First-principles data

Cd3HgZn2Se6 in P3m1, on the lattice of Cd3HgZn2S6 by GGA-PBEsol -> calculated direct band gap 0.464 eV
Pt$_{7}$Ag in #225 by PET-OMat-S (machine-learned potential) -> heat of formation -0.01 eV per atom
Hf$_{4}$CN$_{3}$ in #221 by GGA-PBEsol -> average volume per atom 11.6 Å^3/atom
AgBiOTe in #67, at 1.5 gigapascals by MACE-MPA-0 (machine-learned potential) -> lowest zone-center optical phonon frequency (negative if imaginary) -40.27 1/cm